DFT results

VNO5 (space group P4/nmm) by r²SCAN -> calculated Eg^dir 1.870 eV